DFT results

- germanium dioxide [Ibam], at p = 6 GPa: HSE06+D3 calculated smallest direct gap 4.632 eV; vs experiment: GeO2 (rutile, P42/mnm) at ambient pressure: band gap = 4.68 eV
- HfS6Ti2 [P-31m]: r²SCAN+D3(BJ) volume 20.2 Å³/atom
- InN3Sc2 [P-3m1], (0001) plane strained biaxially by -3.6%, remaining dimensions unchanged: evGW@r²SCAN calculated band gap 2.17 eV
- CrSn4 [Im-3m], lattice fixed to that of CrAl4: r2SCAN net magnetic moment 0.40 μB/atom